{"compound": "AuSi29N40", "space_group": "P1", "method": "DFT-r2SCAN", "remark": "the magnetic order is undecided", "total magnetic moment per atom [μB/atom]": 0.01}
{"compound": "ScTa4C4", "space_group": "P-3m1", "method": "DFT-r2SCAN", "total magnetic moment per atom [μB/atom]": 0.00}
{"compound": "SbB3O6", "space_group": "C2, #5", "method": "r²SCAN+rVV10", "total magnetic moment per atom [μB/atom]": 0.00}
{"compound": "beta-GaSe", "space_group": "P63/mmc, #194", "method": "r²SCAN+D4", "total magnetic moment per atom [μB/atom]": 0.00}
{"compound": "Cs2S2O6", "space_group": "P63mc", "method": "DFT-r2SCAN", "total magnetic moment per atom [μB/atom]": 0.00}
{"compound": "OsAsSe", "space_group": "P21/c, #14", "method": "DFT-r2SCAN", "total magnetic moment per atom [μB/atom]": 0.00}
{"compound": "Ca5Al9", "space_group": "R-3m, #166", "method": "DFT-r2SCAN", "total magnetic moment per atom [μB/atom]": 0.00}
{"compound": "Nb7Zn6", "space_group": "R-3m, #166", "method": "DFT-r2SCAN", "total magnetic moment per atom [μB/atom]": 0.00}
{"compound": "Mn2RuSi", "space_group": "I-4m2, #119", "method": "DFT-r2SCAN", "total magnetic moment per atom [μB/atom]": 0.00}
{"compound": "luzonite-type In3GaAs4", "space_group": "P-43m, #215", "method": "DFT-r2SCAN", "total magnetic moment per atom [μB/atom]": 0.00}
{"compound": "Lu7TiTa8O32", "space_group": "C2, #5", "method": "r²SCANh", "remark": "the magnetic order is undecided", "total magnetic moment per atom [μB/atom]": 0.02}
{"compound": "CdPd3O4", "space_group": "Pm-3n, #223", "method": "DFT-r2SCAN", "total magnetic moment per atom [μB/atom]": 0.00}
{"compound": "La3TmCu28O48", "space_group": "Fm-3, #202", "method": "r²SCAN+U", "remark": "4f moments left out", "total magnetic moment per atom [μB/atom]": 0.00}
{"compound": "ZnMnIn4S8", "space_group": "Cm, #8", "method": "r²SCAN+rVV10", "total magnetic moment per atom [μB/atom]": 0.00}
{"compound": "tau-boride Ni20Al3B6", "method": "DFT-r2SCAN", "total magnetic moment per atom [μB/atom]": 0.00}
{"compound": "MgCd2Te3", "space_group": "Cc, #9", "method": "DFT-r2SCAN", "total magnetic moment per atom [μB/atom]": 0.00}